DFT results

## AgAuSn in F-43m, (110) slab, 9.0 Å thick
rVV10 results
remark: doubtful: it includes the strain energy of another functional's geometry
E_surf: 0.78 J/m²

## CsYbI3 in Pnma, (001) slab, 16.6 Å thick
BEEF-vdW results
remark: doubtful: it includes the strain energy of another functional's geometry
E_surf: 0.22 J/m²

## V3Cu2 in I4/mmm, (001) surface, 13.7 Å film
DFT-r2SCAN results
E_surf: 2.30 J/m²

## TaCo5 in Cmmm, (100) slab, 7.1 Å thick
DFT-PBEsol results
E_surf: 3.14 J/m²

## L21 YPd2Sn, (110) slab, 9.5 Å thick
r2SCAN+SOC results
E_surf: 1.05 J/m²

## Ta8Ru in I4/mmm, (110) slab, 6.9 Å thick
MACE-MPA-0 (machine-learned potential) results
E_surf: 2.55 J/m²

## Ti3VO8 in Immm, (001) slab, 9.7 Å thick
DFT-HSE06 results
remark: doubtful: it includes the strain energy of another functional's geometry
E_surf: 0.69 J/m²

## InAuSb2 in P3m1, (11-20) slab, 6.4 Å thick
r2SCAN+D4 results
remark: doubtful: it includes the strain energy of another functional's geometry
E_surf: 0.34 J/m²

## ordered InP0.6As0.4 in R-3m, (11-20) slab, 5.8 Å thick
BEEF-vdW results
remark: doubtful: it includes the strain energy of another functional's geometry
E_surf: 0.52 J/m²

## NbW8 in I4/mmm, (100) surface, 19.0 Å film
WC results
remark: doubtful: it includes the strain energy of another functional's geometry
E_surf: 4.51 J/m²

## LaZnAsN in P63mc, (11-20) surface, 8.0 Å film
DFT-HSE06 results
remark: doubtful: it includes the strain energy of another functional's geometry
E_surf: 0.73 J/m²

## CaPdGa2Ge in I4mm, (100) slab, 4.1 Å thick
PBEsol+SOC results
remark: doubtful: it includes the strain energy of another functional's geometry
E_surf: 1.06 J/m²

## ordered AlP0.5As0.5 in R-3m, (11-20) slab, 9.0 Å thick
SCAN+rVV10 results
remark: doubtful: it includes the strain energy of another functional's geometry
E_surf: 0.89 J/m²

## AgAuPdSn in F-43m, (110) slab, 13.8 Å thick
HISS results
remark: doubtful: it includes the strain energy of another functional's geometry
E_surf: 0.80 J/m²

## Cs3AgF4 in Immm, (100) slab, 10.1 Å thick
SevenNet-0 (machine-learned potential) results
E_surf: 0.25 J/m²

## Zr2Sn in P4/nmm, (100) surface, 4.1 Å film
MACE-MPA-0 (machine-learned potential) results
E_surf: 1.41 J/m²

## BaSr2Zn in P4/mmm, (110) slab, 8.4 Å thick
optB88-vdW results
remark: doubtful: it includes the strain energy of another functional's geometry
E_surf: 0.67 J/m²

## Co2AuCu3Sn6 in P312, (11-20) surface, 3.5 Å film
DFT-r2SCAN results
E_surf: 0.92 J/m²

## In2S2Se in C2/c, (001) slab, 6.0 Å thick
PET-OMAD-S (machine-learned potential) results
E_surf: 0.28 J/m²

## Sc3FeC4 in Immm, (010) surface, 8.6 Å film
DFT-HSE06 results
remark: doubtful: it includes the strain energy of another functional's geometry
E_surf: 2.34 J/m²

## MnAg3S4 in I-42m, (100) slab, 5.6 Å thick
DFT-PBEsol results
E_surf: 0.47 J/m²

## CoCu4Al5 in C2/m, (100) slab, 15.0 Å thick
DFT-HSE06 results
remark: doubtful: it includes the strain energy of another functional's geometry
E_surf: 1.63 J/m²

## Ta8V in I4/mmm, (110) slab, 13.8 Å thick
PET-OMat-S (machine-learned potential) results
E_surf: 2.17 J/m²

## Ca2In in Pnma, (010) slab, 5.3 Å thick
DFT-PBEsol results
E_surf: 0.60 J/m²